Simulation summary

crystal & space group & case & functional & result \\
\hline
Sc₂InAlN₄ & C2/m & ε = -2.4% along [100], all other strain components zero & r²SCAN & energy relative to the unstrained cell 9.022 meV/atom; uniaxial stress, positive in tension -10.65 GPa \\
KGaSe2 & I-42d & - & LAK & formation energy -1.09 eV/atom \\
Be₄S₃O & P4̄3m & - & r²SCAN & formation energy -1.48 eV/atom \\
In₄Sn & C2/m & under biaxial strain of +1.5% in the (001) plane, other dimensions fixed & AM05 & calculated band gap 0.00 eV \\